{"formula": "interstitial carbon near the interface between amorphous SiO₂ and the underlying amorphous InGaZnO₄", "case": "1.4 Å into amorphous InGaZnO₄ from interface 2, bonded to 1 Ga + 2 O at charge +2 and to 2 O + 1 Zn at charge 0", "xc": "TASK", "remark": "one site in one model; a metastable level in HSE06; the glass itself may hold the carrier; includes a wider rearrangement of the stack; the defect moves or rebonds away from this site; not converged with the cell's size; the same calculation in HSE06 missed its lab check", "(+1/0) charge transition level above the VBM of amorphous InGaZnO₄ [eV]": 0.58}
{"formula": "V_O–La complex (2 La in place of 2 Hf adjacent to the vacancy) near the HfO₂/InGaZnO₄ interface (both amorphous)", "case": "within non-crystalline HfO₂, 5.7 Å from interface no. 1", "xc": "r2SCAN", "remark": "one site in one model; a metastable level in HSE06; involves a charge at which the stack's own anions bond to each other; the same calculation in HSE06 missed its lab check", "(+2/+1) charge transition level above the VBM of amorphous InGaZnO₄ [eV]": 1.28}
{"formula": "near-interface oxygen vacancy in a-Al₂O₃/a-InGaZnO₄", "case": "within non-crystalline Al₂O₃, 2.0 Å from interface no. 1", "xc": "HISS", "remark": "one site in one model; one charge is only metastable; the defect moves or rebonds away from this site; a lower structure may be missing; the same calculation in HSE06 missed its lab check", "(+2/+1) charge transition level above the VBM of amorphous InGaZnO₄ [eV]": 5.33, "(+2/0) charge transition level above the VBM of amorphous InGaZnO₄ [eV]": 4.12}